[revTPSS] ZrWMo2N4 (P-3m1, No. 164): density of states within about 0.2 eV of the Fermi level = 0.369 states/eV per atom
[DFT-LDA] Ni6Ge2P (P-62m, No. 189), P = 6 GPa: density of states within about 0.2 eV of the Fermi level = 0.208 states/eV per atom
[DFT (PBE)] WCo7 (Pmm2, No. 25), lattice fixed to that of FeCo7: density of states within about 0.2 eV of the Fermi level = 1.073 states/eV per atom, spin polarisation near the Fermi level = -28.91 %, largest spin moment on one atom = 1.569 μB
[DFT (PBEsol)] HfVSi4 (Amm2, No. 38), P = 5 GPa: density of states within about 0.2 eV of the Fermi level = 0.581 states/eV per atom
[DFT (PBEsol)] TaWMo2P4 (Amm2, No. 38), (001)-plane biaxial strain: +1%: density of states within about 0.2 eV of the Fermi level = 0.451 states/eV per atom, energy relative to the unstrained cell = 4.075 meV/atom, mean in-plane stress, positive in tension = 4.578 GPa
[LAK] Au4NCl (I-4m2, No. 119): density of states within about 0.2 eV of the Fermi level = 0.160 states/eV per atom
[SCAN] Pb2FeNbO6 (P4/mmm, No. 123), (001)-plane biaxial strain: -1.6%: density of states within about 0.2 eV of the Fermi level = 0.143 states/eV per atom, spin polarisation near the Fermi level = -68.56 %, largest spin moment on one atom = 4.012 μB; vs measured: unstrained PbFe0.5Nb0.5O3 (alloy, rhombohedral perovskite, R3): ordered moment = 0.8 μB (polycrystal, for Fe, 77 K, neutron diffraction)
[revPBE] V2O5 (I4/mmm, No. 139), lattice fixed to that of Ta2O5: density of states within about 0.2 eV of the Fermi level = 0.355 states/eV per atom, largest spin moment on one atom = 0.286 μB